Simulation summary

compound & space group & method & permittivity at 633 nm (ε1) & permittivity at 633 nm (ε2) \\
\hline
Pt$_{2}$InS$_{3}$ & P-3m1, #164 & r2SCAN & 5.6 & 7.6 \\
Y$_{2}$Ni$_{3}$PdP$_{4}$ & P-4m2, #115 & r2SCAN & 2.3 & 18 \\
CaAgO$_{2}$ & Pmma, #51 & r2SCAN & 2.2 & 9.8 \\
Zr$_{3}$InN & R-3c, #167 & r2SCAN & 7.1 & 16 \\
YRh$_{2}$Ga$_{3}$ & P6/mmm, #191 & r2SCAN & -1.1 & 8.5 \\
Ca$_{2}$Ru$_{2}$BP$_{2}$ & C2/m, #12 & r2SCAN & 6.6 & 11 \\
WAl2 & Cmcm & r2SCAN & 15 & 15 \\
MgNiBi & P4/nmm & r2SCAN & 9.2 & 10 \\
NbVGaC & P-3m1, #164 & r2SCAN & 8.8 & 20 \\
BiSc$_{4}$Te$_{2}$Se & P2/m, #10 & r2SCAN & 2.9 & 8.2 \\
TaV2B6 & P6/mmm & r2SCAN & -8.6 & 18 \\
La$_{2}$Rh$_{3}$Sb$_{2}$ & I2$_{1}$3, #199 & r2SCAN & 1.1 & 15 \\
Hf$_{2}$AuAl & Amm2, #38 & r2SCAN & -0.17 & 15 \\
ordered Zr$_{2}$BiAs$_{0.5}$P$_{0.5}$ & P-3m1, #164 & r2SCAN & 6.1 & 17 \\
Pt3Ga2As & Cmcm & r2SCAN & -6.2 & 13 \\
Mg13Ir & C2/m & r2SCAN & -23 & 22 \\
Ga$_{4}$Bi & Imma, #74 & r2SCAN & -45 & 37 \\
Pt6Sn2B & C2/m & r2SCAN & 6.6 & 23 \\
PaHBr$_{2}$ & P6$_{3}$/mmc, #194 & r2SCAN+rVV10 & 2.5 & 1.2 \\
TaNiPd & Cmcm & r2SCAN & 9.0 & 23 \\
Ag$_{3}$In$_{4}$ & P6/mmm, #191 & r2SCAN & -28 & 14 \\
Pd$_{6}$Zn$_{5}$Si & Immm, #71 & r2SCAN & -7.5 & 8.0 \\
ScRuSn & P4/nmm, #129 & r2SCAN & 5.2 & 14 \\
Zr$_{2}$Ni$_{2}$Ga & Immm, #71 & r2SCAN & -3.8 & 18 \\
Y$_{2}$CuZn & P4/mmm, #123 & r2SCAN & -1.4 & 12 \\
Y$_{3}$Rh$_{2}$Ge$_{4}$ & C2/m, #12 & r2SCAN & 4.5 & 18 \\
Ti$_{3}$Ru$_{4}$Sn & Pmmm, #47 & r2SCAN & 23 & 33 \\
HfNbGe2Sb2 & P4mm & r2SCAN & 20 & 20 \\
HfCo$_{7}$ & P4/mmm, #123 & r2SCAN & -4.1 & 30 \\
LaScPt$_{2}$Cu & I-4m2, #119 & r2SCAN & 2.0 & 13 \\
Ca4IrAu & C2/c & r2SCAN & -6.0 & 12 \\
Pt$_{2}$RhSb & P4/mmm, #123 & r2SCAN & 9.6 & 42 \\